{"formula": "PbZnSbF", "sg": "P4/nmm", "xc": "GGA-PBEsol", "electronic DOS in a window of about ±0.2 eV centered on the Fermi energy [states/eV per atom]": 0.178}
{"formula": "HfPd2Cu", "sg": "Pmmn", "xc": "BEEF-vdW", "electronic DOS in a window of about ±0.2 eV centered on the Fermi energy [states/eV per atom]": 0.425, "ΔE relative to I4/mmm [meV per atom]": 10.98}
{"formula": "ordered AlP₀.₂As₀.₈", "sg": "#166", "case": "ε_[0001] = +3.6%, uniaxial", "xc": "r²SCAN+D3(BJ)", "electronic DOS in a window of about ±0.2 eV centered on the Fermi energy [states/eV per atom]": 0.306}
{"formula": "Ag₄CuNiSn₂", "sg": "#6", "case": "ε_[100] = +0.5%, uniaxial", "xc": "r²SCAN", "electronic DOS in a window of about ±0.2 eV centered on the Fermi energy [states/eV per atom]": 0.337}
{"formula": "FeCoPt₄Ni₄", "sg": "#99", "xc": "r²SCAN", "electronic DOS in a window of about ±0.2 eV centered on the Fermi energy [states/eV per atom]": 0.840, "electron spin polarization in an energy window around E_F [%]": -62.06, "max. atomic spin moment m_s [μ_B]": 3.178}
{"formula": "Ti₇Te", "sg": "#225", "case": "pressurized to 3 GPa", "xc": "GGA-PBEsol", "electronic DOS in a window of about ±0.2 eV centered on the Fermi energy [states/eV per atom]": 1.298}
{"formula": "Hf₂TiGe₂", "sg": "#127", "xc": "BEEF-vdW", "electronic DOS in a window of about ±0.2 eV centered on the Fermi energy [states/eV per atom]": 0.858}
{"formula": "FeCo₂Zn₃", "sg": "#65", "xc": "BEEF-vdW", "electronic DOS in a window of about ±0.2 eV centered on the Fermi energy [states/eV per atom]": 0.999, "electron spin polarization in an energy window around E_F [%]": -73.38, "max. atomic spin moment m_s [μ_B]": 2.466}
{"formula": "Ti2Te", "sg": "P63/mmc", "xc": "HSE03", "electronic DOS in a window of about ±0.2 eV centered on the Fermi energy [states/eV per atom]": 0.547}
{"formula": "RhPd4Zn5", "sg": "P4/mmm", "xc": "HSE12s", "electronic DOS in a window of about ±0.2 eV centered on the Fermi energy [states/eV per atom]": 0.193}
{"formula": "Ni₄ZnGaN₂", "sg": "#187", "xc": "GGA-PBEsol", "electronic DOS in a window of about ±0.2 eV centered on the Fermi energy [states/eV per atom]": 0.759, "G_Hill [GPa]": 60.87, "Hill Young's modulus E_H [GPa]": 163.2, "elastic constant C11 [GPa]": 225.8, "elastic constant C12 [GPa]": 111.1, "elastic constant C13 [GPa]": 156.1}
{"formula": "SrAuAs", "sg": "#187", "xc": "DFT-LDA", "electronic DOS in a window of about ±0.2 eV centered on the Fermi energy [states/eV per atom]": 0.148}
{"formula": "Sc₂CdGa₂", "sg": "#127", "xc": "GGA-PBEsol", "electronic DOS in a window of about ±0.2 eV centered on the Fermi energy [states/eV per atom]": 0.628, "G_Hill [GPa]": 41.72, "Hill Young's modulus E_H [GPa]": 107.2, "elastic constant C11 [GPa]": 138.4, "elastic constant C12 [GPa]": 40.33, "elastic constant C13 [GPa]": 76.08}
{"formula": "ZrRh2Cu", "sg": "I4/mmm", "xc": "MS0", "electronic DOS in a window of about ±0.2 eV centered on the Fermi energy [states/eV per atom]": 0.859, "average band velocity magnitude at E_F [10⁵ m/s]": 3.182}
{"formula": "hcp elemental ruthenium", "sg": "#194", "case": "ε_[11-20] = -1.5%, uniaxial", "xc": "HSE", "electronic DOS in a window of about ±0.2 eV centered on the Fermi energy [states/eV per atom]": 0.591, "average band velocity magnitude at E_F [10⁵ m/s]": 9.138}
{"formula": "V2Mn", "sg": "I4/mmm", "xc": "OFR2", "electronic DOS in a window of about ±0.2 eV centered on the Fermi energy [states/eV per atom]": 0.480, "average band velocity magnitude at E_F [10⁵ m/s]": 5.007}